{"formula": "Sc3InAl2N6", "sg": "P-3m1, trigonal", "case": "neutral Al vacancy, simulation box of 48 atoms", "xc": "r2SCAN", "average outward relaxation of the first-neighbor shell around the defect [Å]": 0.123, "maximum host-atom displacement [Å]": 0.127}
{"formula": "Pb2SnSeTe2", "sg": "P1", "case": "neutral Te vacancy (site 2 of 4), 24-atom cell", "xc": "PBEsol", "average outward relaxation of the first-neighbor shell around the defect [Å]": -0.118, "maximum host-atom displacement [Å]": 0.243}